Calculated properties

amorphous Ge31As32Te37 was studied in r2SCAN+rVV10 (remark: a learned potential made the glass; this method failed its lab check; its conductivities tend to be low), where its Allen–Feldman thermal conductivity κ_AF at 300 K equals 0.146 W m-1 K-1 and its thermal diffusivity at 300 K equals 0.110 mm²/s.